formula  space group  method  energy of mixing from Sr2CuSb and Ca2CuSb in the Fm-3m structure [meV/atom]
SrCa3Cu2Sb2  P-4m2  DFT-HSE06  7.363